Calculated properties

H-terminated Si(100)-(2×1) (one H per dimer atom), band of the antisymmetric Si-Cl stretch of Cl bonded to Si (2 modes per cell) at the reacting site after the step Si-H* + SiCl4 → Si-SiCl3* + HCl, 1.2 nm² cell
functional: rev-vdW-DF2
remark: the product may have lower forms
mean length of the bonds involved in the stretch: 2.066 angstrom

amorphous SiO<sub>2</sub> with 4.1 OH/nm², band of the symmetric C-H stretch of CH3 bonded to N (4 modes per cell) at the reacting site before the step O-H* + O-Hf(C5H5)(NMe2)2* → (O)2Hf(C5H5)(NMe2)* + HNMe2 (earlier: HfCp(NMe2)3 binds at O-H and loses NMe2 as HNMe2), 1.5 nm² cell
functional: r2SCAN+rVV10
remark: one small patch, and a learned potential made the glass
mean length of the bonds involved in the stretch: 1.100 angstrom
Cartesian interatomic force constant along the bond: 27.9 eV/Å²